Calculations on Ba₅CaMg₆ (space group Immm, orthorhombic) with r2SCAN yield a NN Ca–Mg separation of 3.50 angstrom and a NN Ba–Mg separation of 3.64 angstrom.

With r2SCAN, we obtain for CaLaMgZn (space group P4mm) a NN Ca–Zn separation of 3.16 angstrom, a NN La–Zn separation of 3.23 angstrom and a NN Ca–Mg separation of 3.46 angstrom.

With r2SCAN, we obtain for Sc₄Ag₂InGa (space group R3̄m, rhombohedral) a NN Sc–Ga separation of 2.86 angstrom, a NN Sc–Ag separation of 2.91 angstrom and a NN Sc–In separation of 3.02 angstrom.

Calculations on Rb₄NaZn₃F₁₂ (space group Im3̄m, cubic) with r2SCAN yield a NN Zn–F separation of 1.90 angstrom, a NN Na–F separation of 2.26 angstrom and a NN Rb–F separation of 2.94 angstrom.

With r2SCAN, we obtain for LiLa₂PtO₆ (space group P2₁/c, monoclinic) a NN Pt–O separation of 1.97 angstrom, a NN Li–O separation of 2.05 angstrom and a NN La–O separation of 2.42 angstrom.

Calculations on PdIn₂ (space group I4/mcm, tetragonal) with r2SCAN yield a NN Pd–In separation of 2.83 angstrom.

Calculations on Li₂LaCeSe₄ (space group P2/m, monoclinic) with r²SCAN+rVV10 yield a NN Li–Se separation of 2.89 angstrom, a NN Ce–Se separation of 2.97 angstrom and a NN La–Se separation of 2.99 angstrom.

Calculations on Mg₁₀In₆Ga (space group P3̄1m, trigonal) with r2SCAN yield a NN Mg–Ga separation of 2.82 angstrom, a NN Mg–In separation of 2.96 angstrom and a nearest-neighbour spacing d(Mg–Mg) of 3.00 angstrom.